With r²SCAN+rVV10, we obtain for NbOF3 [Immm] an effective hole mass for density of states calculations of 15 m₀, a valence band effective density of states Nv at 300 K of 1.5e+21 cm⁻³ and an energy separation ΔE to the next valence band of 0.03 eV.
Calculations on platinum tetrafluoride [No. 64] with r²SCAN+rVV10 yield an effective hole mass for density of states calculations of 11 m₀, a valence band effective density of states Nv at 300 K of 9.5e+20 cm⁻³ and an energy separation ΔE to the next valence band of 0.04 eV.
Calculations on AgSe2Cl [No. 14] with r²SCAN+rVV10 yield an effective hole mass for density of states calculations of 4.5 m₀, a valence band effective density of states Nv at 300 K of 2.4e+20 cm⁻³ and an energy separation ΔE to the next valence band of 0.00 eV.
Calculations on C14H12F2MnO6 [No. 14] with r²SCAN+rVV10 yield an effective hole mass for density of states calculations of 11 m₀, a valence band effective density of states Nv at 300 K of 8.9e+20 cm⁻³ and an energy separation to the next valence band of the same spin of 0.08 eV.
Calculations on CsSnH [No. 11] with r²SCAN+rVV10 yield an effective hole mass for density of states calculations of 1.7 m₀, a valence band effective density of states Nv at 300 K of 5.5e+19 cm⁻³ and an energy separation ΔE to the next valence band of 0.53 eV.
With r²SCAN+U+rVV10, we obtain for LiTiBr4 [No. 10] an effective hole mass for density of states calculations of 10 m₀, a valence band effective density of states Nv at 300 K of 7.9e+20 cm⁻³ and an energy separation to the next valence band of the same spin of 0.73 eV.
With r²SCAN+rVV10, we obtain for NaYAt4 [No. 10] an effective hole mass for density of states calculations of 2.9 m₀, a valence band effective density of states Nv at 300 K of 1.2e+20 cm⁻³ and an energy separation ΔE to the next valence band of 0.01 eV.
Calculations on molybdenum ditelluride [No. 64] with r²SCAN+rVV10 yield an effective hole mass for density of states calculations of 1.6 m₀, a valence band effective density of states Nv at 300 K of 5.2e+19 cm⁻³ and an energy separation ΔE to the next valence band of 0.00 eV.